## Cs₃OBr [P6₃/mmc]
r²SCAN+rVV10 results
average self-force constant of Cs: 40 N/m
average self-force constant of O: 57 N/m
average self-force constant of Br: 15 N/m